Task: estimate the r2SCAN result for a (10-10)-oriented surface of SrBi2O6 in P6_3/mcm (terminated by a half-occupied layer of SrO2, with Bi beneath).
Answer: filled surface states above valence top 0.37 eV and tensile surface stress averaged over directions -0.6 N/m

Task: estimate the r2SCAN result for a (10-17)-oriented surface of BaB2O4 in R-3c (O-terminated, with O (out of BO), B, BaO2, B (out of BO) and 2 O beneath).
Answer: filled surface states above valence top 1.10 eV and tensile surface stress averaged over directions 0.2 N/m

Q: What does r2SCAN give for the (110) surface of BaSi2O5 in Pnma (ending in O over O and SiO)?
A: The filled surface states above valence top is 2.11 eV, the empty surface states below conduction bottom is 0.14 eV and the tensile surface stress averaged over directions is 1.8 N/m.

Q: What does r2SCAN give for a (102)-oriented surface of BaUO4 in Pbcm (O-terminated, with O and 2 O beneath)?
A: The filled surface states above valence top is 0.49 eV and the tensile surface stress averaged over directions is 0.8 N/m.

Task: estimate the r2SCAN result for a (311)-oriented surface of CaY2O4 in Fd-3m (terminated by a half-occupied layer of Y, with 3 O beneath).
Answer: filled surface states above valence top 1.20 eV, empty surface states below conduction bottom 1.69 eV and tensile surface stress averaged over directions 0.6 N/m

Q: What does r2SCAN give for a (130)-oriented surface of La3AlO6 in Cmc2_1 (O-terminated, with La beneath)?
A: The filled surface states above valence top is 0.46 eV, the empty surface states below conduction bottom is 0.82 eV and the tensile surface stress averaged over directions is 0.3 N/m.

Task: estimate the r2SCAN result for a (001)-oriented surface of K3NdV2O8 in P2_1/m (terminated by O (out of KVO2), with KVO (out of KVO2) and 2 O beneath) (remark: 4f levels left out).
Answer: filled surface states above valence top 0.75 eV and tensile surface stress averaged over directions 0.7 N/m

Task: estimate the r2SCAN+U+rVV10 result for a (11-1)-oriented surface of C6H12CaMnO12 in C2/c (terminated by H (out of CaCH2O), with O, HO (out of H2O), H (out of H2O), CaCHO (out of CaCH2O) and HO beneath).
Answer: filled surface states above valence top 0.49 eV and tensile surface stress averaged over directions 0.2 N/m

Q: What does r2SCAN give for a (001)-oriented surface of Li2AlO(BO3) in P2_1/c (O-terminated, with B beneath)?
A: The filled surface states above valence top is 0.64 eV, the empty surface states below conduction bottom is 0.47 eV and the tensile surface stress averaged over directions is -0.2 N/m.

Q: What does r2SCAN+rVV10 give for the (001) surface of RbCdBr3 in Pnma (ending in Br over Cd)?
A: The filled surface states above valence top is 0.26 eV and the tensile surface stress averaged over directions is 0.6 N/m.

Task: estimate the r2SCAN result for a (10-10)-oriented surface of Ga2Al4O9 in P-3c1 (O-terminated, with Al2O2 beneath).
Answer: filled surface states above valence top 0.51 eV, empty surface states below conduction bottom 0.82 eV and tensile surface stress averaged over directions -0.4 N/m

Q: What does r2SCAN give for a (131)-oriented surface of Na2PdO3 in C2/m (O-terminated, with Na2PdO beneath)?
A: The filled surface states above valence top is 0.36 eV, the empty surface states below conduction bottom is 0.57 eV and the tensile surface stress averaged over directions is 0.8 N/m.